DFT results

When RbLiUSe3 [P21/m, #11] is calculated with r2SCAN+rVV10, the magnitude of the U spin magnetic moment with spin-orbit coupling is 1.86 μB and the spin contribution to the total magnetic moment with SOC is 1.90 μB per formula unit.

When Sr6CdZr(BO3)6 [R-3, #148] is calculated with r²SCAN, the mean atomic volume is 12.6 Å³/atom.

When TiTa5Nb2 [I4/mmm, #139] is calculated with r²SCAN, the DOS at EF with SOC is 1.40 per eV per atom and the E_coh with spin-orbit coupling is 6.85 eV atom⁻¹.

We ran r2SCAN+rVV10 on Th2AsI2 [P-3m1, #164] and found that its lightness (L*) is 60, its a* is -1, its color parameter b* is 25 and its C* value in CIELAB color space is 25.

When Ba13Mg2 [P-1, #2] is calculated with r²SCAN, the number of electrons in occupied 5p states per Ba atom is 6.0 and the occupied Ba 5p band center relative to the Fermi level is -14.70 eV.

When Rb4EuI6 [R-3c, #167] is calculated with r2SCAN+rVV10, the magnitude of the Eu spin magnetic moment with spin-orbit coupling is 6.90 μB and the spin contribution to the total magnetic moment with SOC is 6.98 μB per formula unit.

We ran HSE06 on NbOF3 [P-421m, #113] and found that its calculated band gap is 5.54 eV.

When Zr3NbPd12 [P4/mmm, #123] is calculated with r²SCAN, the plasma frequency is 2.45 eV, the root mean square (RMS) electron velocity on the Fermi surface is 3.00 ×10⁵ m/s, the resistivity–mean free path product (ρλ) is 31.5 ×10⁻¹⁶ Ω m², the minimum plasma energy ħω_p is 1.91 eV, the maximum plasma frequency is 2.68 eV and the ρλ along the most favorable axis is 24.8 ×10⁻¹⁶ Ω m².

We ran r²SCAN on ScFeC2 [Amm2, #38] and found that its largest local spin moment inside an integration sphere is 1.68 μB.

We ran r²SCAN on RhPd6Pt5 [Immm, #71] and found that its mean atomic volume is 15.0 Å³/atom.

We ran r2SCAN + spin-orbit coupling on Sr3Se2S [P-3m1] and found that its valence-band ΔSO is 0.33 eV, its energy separation of the spin-split valence bands is 0.00 meV, its VB spin-splitting coefficient α is 0.00 eV Å, its spin splitting of the conduction band is 0.00 meV and its coefficient α of the linear-in-k spin splitting in the conduction band is 0.00 eV Å.

We ran r²SCAN on Pt6SnSb [P4/mmm, #123] and found that its number of electrons in occupied 5d states per Pt atom is 9.1, its occupied Pt 5d band center relative to the Fermi level is -3.78 eV, its number of electrons in occupied 5s states per Sn atom is 1.4, its occupied Sn 5s band center relative to the Fermi level is -8.83 eV, its number of electrons in occupied 5p states per Sn atom is 2.5 and its occupied Sn 5p band center relative to the Fermi level is -5.81 eV.